Calculated properties

Q: What does PBE+rVV10L give for ordered HgSe0.5Te0.5 (P3m1, #156)?
A: The ΔH_f is -0.1 eV atom⁻¹.

Q: What does DFT (PBE) give for Co3Ti2YSi3 (Amm2, #38)?
A: The ΔH_f is -0.7 eV atom⁻¹.